Relaxed structures from a DFT study of interstitial O near the interface of amorphous Al2O3 on β-Ga2O3(-201)

They can include metastable forms and reference structures, such as a clean host or a free molecule. Learned potentials proposed many of the starting structures, and made any amorphous part.

A periodic cell (Al48Ga60O163, charge -1, net moment 1 μB), relaxed in HSE06:
271
Lattice="10.5862 0 0 0.3246 10.5813 0 0 0 25.3893" pbc="T T T"
Al 0.478 9.891 0.036
Ga 5.954 8.673 0.112
Ga 3.656 6.64 0.194
Ga 9.874 2.241 0.36
Ga 1.677 4.236 0.395
Ga 7.844 0.124 0.498
O 3.359 4.841 0.833
O 5.43 6.93 0.774
O 0.981 2.676 1.086
O 0.382 5.506 1.079
O 7.584 9.06 1.054
O 4.745 9.933 1.126
O 9.601 0.452 1.209
O 3.862 1.89 1.246
O 6.19 3.993 1.179
O 8.376 6.116 1.18
O 6.633 1.409 1.305
O 2.609 7.668 1.298
O 10.487 8.473 1.336
O 1.845 10.403 1.325
O 8.81 3.361 1.445
Ga 6.439 5.88 2.013
Ga 4.323 3.755 2.089
Ga 2.069 1.598 2.226
Ga 1.034 7.166 2.244
Ga 8.684 8.006 2.193
Ga 3.209 9.258 2.167
Ga 5.054 0.782 2.423
Ga 7.258 2.893 2.502
Ga 9.374 4.931 2.481
Ga 10.845 10.095 2.639
O 4.928 5.308 3.125
O 2.759 3.2 3.175
O 7.106 7.351 3.157
O 3.308 0.384 3.308
O 5.491 2.522 3.348
O 9.885 6.706 3.27
O 7.661 4.631 3.372
O 2.066 6.024 3.442
O 4.283 8.181 3.429
O 1.485 8.824 3.422
O 0.622 1.073 3.486
O 9.247 9.441 3.457
O 6.447 10.25 3.525
O 8.318 1.758 3.619
O 10.517 3.924 3.584
Ga 3.778 6.491 3.958
Ga 5.982 8.53 4.017
Ga 1.655 4.35 4.071
Ga 7.787 0.093 4.164
Ga 10.005 2.257 4.15
Ga 9.761 6.891 5.138
Ga 3.198 0.534 5.16
Ga 5.38 2.657 5.202
Ga 7.565 4.778 5.216
Ga 1.389 8.964 5.259
O 4.898 0.97 5.722
O 9.269 5.219 5.731
O 0.855 7.29 5.744
O 7.077 3.093 5.754
O 3.074 9.445 5.753
O 1.504 4.498 5.937
O 3.676 6.614 5.866
O 5.872 8.715 5.901
O 7.694 0.265 6.002
O 2.073 1.728 5.976
O 9.88 2.399 5.999
O 4.236 3.854 5.956
O 6.422 5.973 5.961
O 8.622 8.066 5.962
O 10.804 10.178 5.993
Ga 4.111 8.368 6.942
Ga 0.511 1.153 6.992
Ga 8.116 2.045 7.016
Ga 2.687 3.27 6.981
Ga 10.299 4.16 6.987
Ga 4.861 5.401 6.952
Ga 1.911 6.249 6.957
Ga 7.062 7.507 6.967
Ga 9.242 9.606 6.995
Ga 6.265 10.499 6.978
O 2.533 7.804 7.946
O 9.324 0.803 8.007
O 6.551 1.468 7.997
O 0.926 2.927 7.994
O 8.736 3.597 8.004
O 3.115 5.052 7.989
O 0.355 5.683 7.997
O 5.287 7.15 7.979
O 7.468 9.252 7.994
O 4.722 9.913 7.971
O 1.558 0.084 8.213
O 3.738 2.21 8.206
O 5.908 4.34 8.211
O 8.1 6.444 8.218
O 10.288 8.544 8.218
Ga 3.252 0.528 8.761
Ga 5.416 2.669 8.79
Ga 7.589 4.785 8.807
Ga 9.791 6.873 8.793
Ga 1.397 8.984 8.774
Ga 5.191 7.295 9.849
Ga 9.213 0.951 9.867
Ga 0.805 3.087 9.855
Ga 2.998 5.199 9.861
Ga 7.368 9.404 9.86
O 0.328 1.396 10.388
O 2.51 3.512 10.382
O 4.694 5.626 10.419
O 6.885 7.723 10.412
O 9.062 9.845 10.401
O 5.882 0.033 10.603
O 3.144 0.673 10.613
O 8.053 2.156 10.624
O 5.316 2.81 10.646
O 10.23 4.282 10.623
O 4.029 8.484 10.615
O 1.281 9.133 10.626
O 7.491 4.933 10.667
O 1.848 6.392 10.658
O 9.691 7.037 10.653
Ga 1.376 0.327 11.622
Ga 6.5 1.572 11.648
Ga 3.556 2.461 11.648
Ga 4.664 10.029 11.625
Ga 8.679 3.701 11.658
Ga 5.721 4.579 11.71
Ga 0.272 5.819 11.676
Ga 7.909 6.684 11.713
Ga 2.474 7.927 11.667
Ga 10.106 8.786 11.668
O 1.999 1.873 12.595
O 4.138 4.018 12.633
O 10.721 10.345 12.601
O 4.751 1.224 12.695
O 6.947 3.354 12.733
O 6.337 6.127 12.683
O 8.541 8.234 12.653
O 2.902 9.666 12.661
O 7.544 0.486 12.816
O 9.73 2.617 12.809
O 1.318 4.733 12.816
O 9.144 5.483 12.755
O 0.71 7.613 12.788
O 5.709 8.961 12.827
O 3.488 6.901 12.935
Ga 9.236 0.943 13.355
Ga 0.835 3.059 13.356
Ga 2.979 5.207 13.436
Ga 7.386 9.405 13.431
Ga 5.181 7.325 13.469
Al 2.827 9.808 14.436
Al 4.698 1.283 14.504
Al 6.918 3.446 14.548
Al 9.18 5.581 14.584
Al 0.597 7.741 14.618
O 4.484 10.227 14.926
O 6.323 1.814 14.962
O 8.588 3.957 15.014
O 1.338 0.352 15.081
O 0.229 6.068 15.084
O 9.093 1.005 15.172
O 0.771 2.998 15.171
O 5.706 4.613 15.207
O 2.901 5.132 15.23
O 2.187 8.34 15.184
O 3.568 2.417 15.299
O 8.055 6.753 15.309
O 5.372 7.442 15.301
O 7.299 9.544 15.264
O 10.031 8.836 15.452
Al 1.908 1.804 15.93
Al 6.481 6.16 15.943
Al 7.341 0.754 16.118
Al 4.101 3.999 16.094
Al 9.664 2.849 16.17
Al 5.593 9.119 16.168
Al 10.549 10.454 16.222
Al 1.397 5.268 16.437
Al 8.495 8.353 16.452
O 5.675 0.188 17.045
O 0.088 1.504 17.05
O 7.963 2.365 16.95
Al 2.322 8.474 17.014
O 10.487 4.303 17.115
O 1.495 6.911 17.338
O 6.761 8.104 17.326
O 3.982 9.126 17.256
O 8.712 10.277 17.276
O 2.754 4.339 17.393
O 6.971 5.299 17.384
O 2.687 1.16 17.465
O 1.129 9.714 17.472
O 5.131 3.551 17.661
O 9.326 7.232 17.719
Al 4.12 0.21 17.888
Al 7.008 3.426 18.055
Al 1.136 0.825 18.324
Al 8.303 5.903 18.349
Al 3.831 4.095 18.741
Al 0.334 7.387 18.732
Al 7.738 0.466 18.875
Al 10.322 4.004 18.875
O 8.526 4.211 18.889
O 1.274 2.833 18.955
O 6.64 1.909 19.138
Al 6.625 8.187 19.108
O 10.7 5.712 19.536
O 2.119 7.948 19.619
O 4.378 0.423 19.652
O 4.178 5.54 19.697
O 7.512 6.739 19.708
O 4.927 8.28 19.718
O 7.509 9.554 19.736
O 1.065 0.293 19.947
O 10.319 8.592 19.922
O 9.025 0.63 20.011
O 3.597 2.925 20.058
Al 3.586 7.147 20.141
Al 5.256 2.077 20.295
O 10.497 3.031 20.404
Al 1.883 2.972 20.68
Al 1.239 9.217 20.75
Al 4.421 9.68 20.758
Al 9.043 9.535 20.891
Al 10.387 1.272 21.014
O 5.88 3.711 21.027
Al 0.31 5.661 21.291
Al 5.027 5.266 21.357
Al 7.987 6.43 21.391
O 1.72 4.578 21.598
O 2.896 9.433 21.721
O 4.07 6.837 21.825
O 1.543 1.803 21.939
O 9.203 5.163 21.869
O 8.655 7.961 21.91
O 5.463 1.452 21.983
O 0.877 7.142 22.003
O 10.585 10.195 21.957
O 6.397 6.235 22.07
O 5.497 9.3 22.094
O 9.382 2.107 22.397
O 8.125 10.382 22.436
Al 6.132 0.022 22.778
Al 5.615 3.114 22.788
O 4.308 4.392 22.799
Al 5.466 7.62 22.821
Al 8.856 3.693 22.946
Al 2.639 4.705 23.117
Al 9.233 0.556 23.299
Al 3.077 9.372 23.517
Al 1.71 1.689 23.649
O 7.174 3.676 23.569
Al 8.604 8.302 23.641
Al 0.949 7.299 23.704
O 6.899 7.957 23.986
O 3.02 0.491 24.092
O 2.044 3.373 24.133
O 2.173 6.059 24.223
O 4.239 8.127 24.184
O 1.514 8.886 24.245
O 9.832 7.026 24.251
O 0.236 0.984 24.393
O 5.248 2.373 24.425
O 9.738 4.117 24.448
O 9.426 9.676 24.467
O 6.133 10.459 24.52
O 8.228 1.617 24.751
Al 4.441 0.935 25.147
Al 6.787 2.827 25.182
Al 9.564 5.649 25.304

A periodic cell (Al96Ga120O325, charge +2), relaxed in HSE06:
541
Lattice="10.9108 10.5813 0 -10.2616 10.5813 0 0 0 25.3893" pbc="T T T"
Al 0.442 9.929 0.016
Al 0.768 20.517 0.039
Ga -4.651 8.676 0.14
Ga 5.954 8.692 0.111
Ga 3.655 6.664 0.218
Ga 3.972 17.232 0.238
Ga -0.407 12.821 0.347
Ga -0.728 2.255 0.356
Ga -2.46 10.726 0.431
Ga 8.147 10.729 0.428
Ga 1.986 14.812 0.443
Ga 1.677 4.223 0.47
O 3.363 4.859 0.81
O -5.167 6.937 0.783
O 5.429 6.949 0.756
O 3.676 15.427 0.81
O -2.984 9.059 1.001
O 7.592 9.076 1.015
O 0.972 2.655 1.082
O 0.391 5.505 1.078
O -5.839 9.954 1.115
O 4.745 9.957 1.094
O -0.69 11.04 1.149
O 1.291 13.233 1.053
O 0.698 16.087 1.065
O -2.207 6.128 1.171
O 9.902 11.049 1.177
O 4.189 12.488 1.234
O -4.077 14.604 1.172
O 6.513 14.594 1.159
O -1.888 16.711 1.161
O 2.59 7.698 1.279
O -0.112 8.491 1.302
O -8.755 10.425 1.328
O 1.825 10.425 1.303
O -3.62 12.022 1.261
O 6.961 12.017 1.255
O -6.392 12.489 1.255
O 2.914 18.275 1.298
O 0.21 19.074 1.317
O -1.783 3.39 1.419
O -1.49 13.96 1.372
Ga -4.152 5.883 2.021
Ga -3.829 16.477 2.005
Ga 4.645 14.341 2.082
Ga -5.935 14.351 2.087
Ga 1.026 7.19 2.249
Ga -1.91 8.021 2.187
Ga -7.392 9.276 2.178
Ga 3.199 9.278 2.159
Ga -8.203 12.181 2.245
Ga 2.383 12.181 2.226
Ga -1.587 18.613 2.184
Ga 1.344 17.777 2.262
Ga -5.216 11.379 2.436
Ga 5.376 11.377 2.414
Ga -1.226 4.948 2.497
Ga -3.009 13.486 2.494
Ga 7.579 13.483 2.481
Ga -0.9 15.529 2.467
Ga 0.245 10.107 2.616
Ga 0.566 20.694 2.636
O 2.743 3.224 3.148
O 4.923 5.322 3.111
O -3.489 7.369 3.137
O 7.099 7.367 3.132
O 3.059 13.797 3.139
O 5.238 15.893 3.112
O -0.703 6.72 3.263
O -6.96 10.969 3.31
O 3.624 10.967 3.292
O -4.767 13.106 3.342
O 5.814 13.106 3.331
O -0.381 17.297 3.26
O -2.938 4.639 3.366
O 2.064 6.034 3.426
O -6.312 8.185 3.421
O 4.277 8.189 3.408
O 1.472 8.834 3.403
O -1.348 9.458 3.43
O 9.236 9.457 3.444
O -2.597 15.212 3.36
O 2.384 16.611 3.429
O 1.795 19.416 3.418
O 0.606 1.082 3.487
O -4.138 10.253 3.501
O 6.443 10.257 3.5
O 0.927 11.66 3.463
O 0.245 14.503 3.547
O -0.075 3.929 3.574
O -1.944 12.345 3.591
O 8.636 12.35 3.599
Ga 3.773 6.502 3.955
Ga -4.613 8.537 4.016
Ga 5.974 8.539 4.007
Ga 4.094 17.076 3.96
Ga 1.647 4.364 4.072
Ga -0.265 12.845 4.149
Ga 1.964 14.94 4.063
Ga -0.594 2.268 4.155
Ga -2.479 10.685 4.156
Ga 8.102 10.688 4.157
Ga -0.826 6.878 5.139
Ga -0.499 17.458 5.135
Ga -3.025 4.764 5.217
Ga 1.386 8.952 5.246
Ga -7.064 11.098 5.17
Ga 3.525 11.096 5.153
Ga -4.878 13.224 5.204
Ga 5.707 13.224 5.194
Ga -2.692 15.344 5.211
Ga 1.71 19.532 5.26
O -1.319 5.204 5.725
O 0.856 7.277 5.736
O 3.072 9.427 5.741
O -5.361 11.535 5.717
O 5.225 11.535 5.709
O -3.18 13.658 5.748
O -0.987 15.782 5.722
O 1.181 17.855 5.741
O -7.515 9.427 5.754
O 7.401 13.659 5.75
O 1.502 4.485 5.935
O 3.676 6.601 5.861
O -4.718 8.706 5.898
O 5.872 8.702 5.891
O 4.558 14.417 5.947
O 1.823 15.062 5.929
O 3.996 17.182 5.867
O -0.711 2.388 6.002
O -4.17 5.958 5.957
O -1.969 8.052 5.955
O 0.216 10.161 5.986
O -2.57 10.836 5.995
O 8.017 10.835 5.998
O -8.191 12.291 5.979
O 2.396 12.289 5.965
O -0.384 12.968 5.994
O -6.027 14.416 5.953
O -3.837 16.535 5.956
O -1.638 18.63 5.958
O 0.541 20.743 5.995
Ga 4.861 5.382 6.94
Ga -6.482 8.351 6.947
Ga 4.108 8.35 6.935
Ga 5.181 15.962 6.943
Ga 0.508 1.134 6.99
Ga 2.685 3.253 6.976
Ga -0.293 4.143 6.989
Ga 1.907 6.233 6.954
Ga -3.528 7.49 6.957
Ga 7.063 7.488 6.955
Ga -1.347 9.588 6.982
Ga 9.241 9.586 6.989
Ga -4.325 10.482 6.977
Ga 6.263 10.482 6.973
Ga 0.836 11.715 6.978
Ga -2.149 12.608 7.014
Ga 8.436 12.609 7.018
Ga 3.01 13.832 6.967
Ga 0.035 14.724 6.987
Ga 2.231 16.813 6.959
O 2.532 7.784 7.944
O 0.924 2.906 7.997
O -1.855 3.579 8.007
O 3.114 5.028 7.985
O 0.351 5.666 7.995
O -5.303 7.129 7.979
O 5.287 7.127 7.972
O -3.121 9.232 7.992
O 7.468 9.23 7.991
O -5.867 9.896 7.977
O 4.719 9.894 7.965
O -0.94 11.361 8.001
O 9.647 11.362 8.008
O -3.711 12.029 8.002
O 6.872 12.03 7.997
O 1.25 13.483 7.99
O -1.527 14.156 8.008
O 3.436 15.607 7.987
O 0.678 16.243 7.999
O 2.855 18.364 7.955
O -2.498 6.43 8.222
O -0.311 8.528 8.223
O -8.714 10.648 8.227
O 1.873 10.649 8.217
O -6.533 12.776 8.216
O 4.053 12.775 8.207
O -4.362 14.906 8.217
O 6.222 14.906 8.216
O -2.167 17.009 8.222
O 0.02 19.108 8.231
Ga 3.573 11.09 8.748
Ga -3.005 4.766 8.8
Ga -0.803 6.852 8.785
Ga 1.39 8.963 8.759
Ga -7.016 11.091 8.761
Ga -4.851 13.232 8.784
Ga 5.734 13.23 8.782
Ga -2.676 15.347 8.798
Ga -0.472 17.432 8.791
Ga 1.718 19.544 8.779
Ga -5.396 7.249 9.842
Ga 5.199 7.25 9.835
Ga 1.136 13.622 9.846
Ga 0.811 3.041 9.854
Ga 3.004 5.152 9.85
Ga -3.218 9.357 9.851
Ga 7.379 9.357 9.852
Ga -1.044 11.488 9.852
Ga 9.549 11.486 9.863
Ga 3.326 15.731 9.855
O 0.331 1.359 10.417
O 2.51 3.474 10.406
O 4.692 5.589 10.435
O -3.713 7.688 10.434
O 6.884 7.683 10.427
O -1.533 9.812 10.421
O 9.065 9.807 10.422
O 0.648 11.94 10.408
O 2.833 14.051 10.405
O 5.015 16.168 10.436
O -0.347 4.234 10.633
O -6.555 8.429 10.637
O 4.038 8.434 10.617
O 1.279 9.088 10.622
O -4.373 10.558 10.63
O 6.221 10.567 10.611
O -7.117 11.216 10.627
O 3.47 11.215 10.614
O 8.394 12.687 10.638
O 5.643 13.35 10.649
O -0.019 14.812 10.636
O 1.614 19.674 10.645
O -3.093 4.891 10.67
O 1.852 6.334 10.661
O -0.902 6.99 10.656
O -2.195 12.681 10.65
O -4.944 13.349 10.653
O -2.768 15.471 10.672
O 2.18 16.916 10.674
O -0.566 17.569 10.663
Ga -1.896 3.652 11.647
Ga 2.479 7.874 11.638
Ga -5.928 9.978 11.617
Ga 4.669 9.986 11.604
Ga -8.881 10.864 11.636
Ga 1.706 10.857 11.609
Ga -3.762 12.106 11.633
Ga 6.834 12.106 11.633
Ga -1.573 14.241 11.645
Ga 0.279 5.762 11.668
Ga -2.674 6.629 11.704
Ga -0.482 8.731 11.653
Ga -6.71 12.997 11.652
Ga 3.881 12.991 11.652
Ga -4.54 15.113 11.702
Ga 6.047 15.105 11.7
Ga 0.608 16.344 11.674
Ga -2.345 17.215 11.709
Ga 2.801 18.451 11.669
Ga -0.148 19.32 11.671
O 0.143 10.284 12.615
O -8.249 12.398 12.64
O 2.33 12.388 12.628
O 0.471 20.876 12.632
O -4.239 6.064 12.704
O -2.049 8.183 12.663
O -7.663 9.625 12.694
O 2.899 9.611 12.654
O -5.511 11.759 12.712
O 5.081 11.757 12.703
O -3.313 13.886 12.74
O 7.281 13.88 12.73
O -6.11 14.541 12.665
O 4.473 14.539 12.656
O -3.916 16.649 12.71
O -1.711 18.761 12.661
O -0.852 2.593 12.846
O -1.446 5.424 12.769
O 0.702 7.536 12.768
O 5.706 8.93 12.829
O 7.87 11.04 12.845
O -0.537 13.175 12.841
O -1.116 16.004 12.771
O 1.044 18.132 12.794
O 1.312 4.686 12.853
O 3.478 6.855 12.94
O -4.908 8.925 12.871
O -2.738 11.04 12.861
O 1.638 15.268 12.861
O 3.803 17.427 12.962
Ga -1.022 11.486 13.297
Ga 9.569 11.491 13.345
Ga 0.846 3.006 13.388
Ga 2.982 5.159 13.431
Ga -5.406 7.26 13.447
Ga 5.177 7.288 13.428
Ga -3.214 9.355 13.403
Ga 7.393 9.361 13.402
Ga 1.167 13.584 13.366
Ga 3.312 15.726 13.447
Al 2.825 9.729 14.416
Al -7.724 9.748 14.458
Al -5.565 11.822 14.493
Al 5.027 11.795 14.5
Al -3.345 13.977 14.526
Al 7.247 13.951 14.52
Al -1.414 5.494 14.582
Al 0.591 7.635 14.569
Al -1.081 16.098 14.586
Al 0.939 18.243 14.604
O 4.472 10.163 14.934
O -6.061 10.198 15.034
O -3.945 12.35 15.008
O 6.652 12.338 14.996
O -2.014 3.883 15.082
O 0.215 5.979 15.114
O 2.184 8.237 15.142
O 1.649 10.82 15.137
O -1.69 14.478 15.085
O 0.552 16.577 15.124
O 0.777 2.916 15.222
O 2.897 5.051 15.243
O 7.301 9.501 15.248
O -8.904 10.832 15.161
O -1.146 11.551 15.152
O 9.459 11.576 15.19
O 1.087 13.483 15.2
O -4.569 15.105 15.25
O 6.024 15.093 15.201
O 2.551 18.835 15.177
O -2.537 6.681 15.318
O -5.206 7.353 15.304
O 5.358 7.398 15.279
O -3.334 9.526 15.266
O 3.884 12.891 15.347
O 3.237 15.629 15.259
O -2.208 17.28 15.303
O -0.569 8.746 15.374
O -6.693 12.898 15.375
O -0.222 19.357 15.402
Al -4.115 6.034 15.889
Al -3.8 16.704 15.874
Al -2.829 11.286 15.998
Al -8.37 12.302 16.021
Al 2.224 12.302 15.97
Al 5.591 9.068 16.145
Al -0.017 10.344 16.117
Al 7.67 11.26 16.104
Al -6.183 14.498 16.078
Al 4.412 14.48 16.095
Al -0.907 2.731 16.204
Al -4.971 8.99 16.153
Al 10.555 10.369 16.168
Al -0.563 13.337 16.199
Al 1.395 5.167 16.431
Al -2.076 8.262 16.407
Al 8.494 8.338 16.416
Al 1.731 15.763 16.442
Al 2.361 8.309 16.938
O -2.302 12.856 17.033
Al 2.716 18.909 16.977
O 0.167 1.382 17.126
O 5.991 10.707 17.054
O 0.433 11.951 17.096
O 8.327 12.835 17.064
O -0.043 4.175 17.192
O 3.963 9.052 17.24
O -1.811 10.152 17.178
O 8.747 10.208 17.231
O 0.265 14.757 17.178
O 6.767 8.087 17.326
O -6.547 9.069 17.266
O 2.758 4.198 17.413
O -3.641 5.256 17.386
O 1.531 6.785 17.353
O -3.813 8.089 17.353
O 1.069 9.46 17.433
O -4.377 10.766 17.369
O 3.003 14.769 17.422
O -3.333 15.902 17.362
O 1.873 17.385 17.353
O 2.949 11.625 17.526
O 1.419 20.052 17.461
O -7.594 11.614 17.563
O -1.262 7.185 17.708
O 5.435 14.11 17.665
O -0.922 17.812 17.691
O -5.072 14.026 17.777
Al -6.109 10.725 17.942
Al 4.438 10.722 17.892
Al -3.226 14.133 17.937
Al 7.311 13.976 18.074
Al 1.427 11.023 18.228
Al -9.14 11.017 18.297
Al -2.05 16.606 18.337
Al -2.358 5.927 18.358
Al -2.79 10.824 18.545
Al 3.861 4.118 18.746
Al 0.333 7.419 18.694
Al 4.15 14.703 18.722
Al 0.677 18.032 18.688
Al 8.118 11.121 18.809
Al -0.359 4.107 18.913
Al -0.04 14.727 18.901
O -1.799 14.888 18.9
O -2.107 4.243 18.957
Al -4.004 8.165 19.127
Al 6.606 8.29 19.098
O 6.946 12.497 19.155
O -3.521 12.456 19.342
O 0.098 5.757 19.57
O 2.056 7.926 19.634
O 4.665 11.032 19.647
O 0.434 16.353 19.551
O 2.424 18.505 19.629
O 4.16 5.572 19.677
O -3.111 6.746 19.737
O -5.689 8.331 19.723
O 4.894 8.35 19.698
O -3.043 9.523 19.721
O 7.531 9.641 19.696
O -5.87 11.041 19.704
O 4.486 16.148 19.671
O -2.798 17.407 19.71
O -1.493 11.624 19.776
O 0.444 2.881 19.872
O -0.354 8.617 19.909
O 1.281 10.812 19.898
O 9.455 11.266 19.895
O 0.746 13.498 19.894
O 0.037 19.178 19.919
O -9.094 10.767 19.967
O -6.83 13.532 20.014
O 3.79 13.529 19.993
Al 3.578 7.192 20.117
Al 3.9 17.747 20.142
O -2.446 12.55 20.299
Al 5.539 12.649 20.272
Al -5.213 12.674 20.39
Al 1.172 9.124 20.823
Al -6.196 9.698 20.817
Al 4.396 9.725 20.782
Al 2.256 13.691 20.823
Al -0.08 1.269 20.912
Al 1.888 3.088 20.853
Al 9.043 9.609 20.863
Al 1.536 19.694 20.863
Al -1.631 9.44 20.976
Al 0.29 11.938 20.969
O -4.511 14.275 20.987
O 6.116 14.296 20.97
Al 0.29 5.817 21.323
Al 0.622 16.421 21.305
Al 4.994 5.309 21.358
Al -2.64 6.418 21.422
Al 5.318 15.862 21.351
Al -2.301 17.09 21.386
O 1.639 4.675 21.691
O 2.859 9.473 21.723
O 1.967 15.263 21.673
O -1.368 5.201 21.848
O -6.528 6.85 21.817
O 4.06 6.878 21.796
O -7.687 9.429 21.781
O -0.111 10.289 21.822
O -1.054 15.819 21.814
O 1.868 12.419 21.944
O -1.629 18.613 21.915
O 0.326 20.817 21.92
O 1.556 1.831 21.974
O 0.841 7.342 21.998
O -1.984 7.955 21.981
O 5.713 12.047 21.962
O -4.929 12.055 22.032
O 1.212 17.914 22.004
O -4.222 6.222 22.089
O 6.379 6.242 22.06
O -5.056 9.302 22.085
O 5.505 9.326 22.076
O -1.109 2.191 22.243
O -0.803 12.792 22.232
O -2.501 10.519 22.295
O 8.128 10.53 22.326
Al 6.467 10.644 22.748
O 4.264 4.42 22.784
Al -5.139 7.631 22.846
Al 5.458 7.655 22.823
Al -4.15 10.638 22.778
Al -4.687 13.726 22.82
Al 5.909 13.701 22.765
O 4.576 14.965 22.758
Al -1.718 3.7 22.923
Al -1.401 14.335 22.903
Al 2.62 4.761 23.196
Al -1.068 11.224 23.224
Al 9.572 11.214 23.225
Al 2.947 15.351 23.18
O -3.419 3.684 23.494
Al 3.08 9.416 23.53
O -3.092 14.277 23.503
Al -7.507 9.413 23.578
Al 1.714 1.719 23.7
Al 0.951 7.369 23.736
Al -1.997 8.235 23.746
Al 2.036 12.306 23.685
Al 1.28 17.956 23.74
Al -1.656 18.882 23.664
O -3.712 7.946 24.006
O 6.894 7.972 23.969
O -7.225 11.115 24.116
O 3.351 11.116 24.084
O 2.345 13.994 24.139
O 2.036 3.409 24.165
O 2.175 6.149 24.207
O -6.344 8.163 24.194
O 4.237 8.169 24.165
O 1.497 8.96 24.227
O 2.498 16.722 24.218
O -0.421 17.622 24.232
O -0.739 7.008 24.26
O 0.528 11.596 24.323
O 1.829 19.533 24.27
O 0.218 1.02 24.366
O -0.855 4.122 24.421
O -1.19 9.703 24.367
O 9.401 9.723 24.404
O -5.003 13 24.444
O 5.571 12.985 24.404
O -0.535 14.739 24.393
O -4.415 10.491 24.518
O 6.165 10.491 24.493
O -2.029 12.223 24.653
O 8.567 12.246 24.681
Al 4.788 11.54 25.146
Al -5.793 11.548 25.172
Al 7.115 13.441 25.155
Al -3.448 13.454 25.183
Al -1.013 5.622 25.322
Al -0.698 16.241 25.294
